{"formula": "Ni12Mn3Ta", "sg": "#229", "case": "double counting: fixed, bands: r2scan, kelvin: 600", "xc": "r2SCAN+DMFT at 600 K with a fixed double counting", "remark": "sensitive to the assumed scattering", "DMFT power factor in the paramagnetic state at 600 K [μW/(cm K²)]": 7.9}
{"formula": "NiScSi", "sg": "#62", "xc": "r2SCAN+DMFT at 600 K with a fixed double counting", "remark": "with mostly assumed scattering", "DMFT power factor in the paramagnetic state at 600 K [μW/(cm K²)]": 0.0, "paramagnetic DMFT electronic thermal conductivity at 600 K [W m-1 K-1]": 25.7}
{"formula": "Dy5Co2Au", "sg": "I4/mcm", "xc": "r2SCAN+DMFT at 600 K with a fixed double counting", "remark": "with mostly assumed scattering", "DMFT power factor in the paramagnetic state at 600 K [μW/(cm K²)]": 0.0, "paramagnetic DMFT electronic thermal conductivity at 600 K [W m-1 K-1]": 13.6}
{"formula": "CrNiTe4", "sg": "#12", "xc": "r2SCAN+DMFT at 600 K with a fixed double counting", "remark": "with mostly assumed scattering", "DMFT power factor in the paramagnetic state at 600 K [μW/(cm K²)]": 0.0, "paramagnetic DMFT electronic thermal conductivity at 600 K [W m-1 K-1]": 16.7}
{"formula": "MoNbO4", "sg": "#65", "case": "double counting: fixed, bands: r2scan, kelvin: 600", "xc": "r2SCAN+DMFT at 600 K with a fixed double counting", "remark": "with mostly assumed scattering", "DMFT power factor in the paramagnetic state at 600 K [μW/(cm K²)]": 8.7, "paramagnetic DMFT electronic thermal conductivity at 600 K [W m-1 K-1]": 4.1}
{"formula": "Ni7Mn", "sg": "#225", "xc": "r2SCAN+DMFT at 600 K with a fixed double counting", "remark": "sensitive to the assumed scattering", "DMFT power factor in the paramagnetic state at 600 K [μW/(cm K²)]": 7.7}
{"formula": "Ru3Co", "sg": "#221", "xc": "r2SCAN+DMFT at 600 K with a fixed double counting", "remark": "with mostly assumed scattering", "DMFT power factor in the paramagnetic state at 600 K [μW/(cm K²)]": 0.1, "paramagnetic DMFT electronic thermal conductivity at 600 K [W m-1 K-1]": 138.0}
{"formula": "Co2LaGe2", "sg": "#139", "xc": "r2SCAN+DMFT at 600 K with a fixed double counting", "remark": "with mostly assumed scattering", "DMFT power factor in the paramagnetic state at 600 K [μW/(cm K²)]": 0.0, "paramagnetic DMFT electronic thermal conductivity at 600 K [W m-1 K-1]": 29.4}
{"formula": "CoMn", "sg": "#221", "xc": "r2SCAN+DMFT at 600 K with a fixed double counting", "DMFT power factor in the paramagnetic state at 600 K [μW/(cm K²)]": 3.6}
{"formula": "Ru2DyB", "sg": "#62", "xc": "r2SCAN+DMFT at 600 K with a fixed double counting", "remark": "with mostly assumed scattering", "DMFT power factor in the paramagnetic state at 600 K [μW/(cm K²)]": 0.0, "paramagnetic DMFT electronic thermal conductivity at 600 K [W m-1 K-1]": 12.5}
{"formula": "Ru2InBa3O9", "sg": "#194", "xc": "r2SCAN+DMFT at 600 K", "remark": "sensitive to the assumed scattering", "DMFT power factor in the paramagnetic state at 600 K [μW/(cm K²)]": 2.9}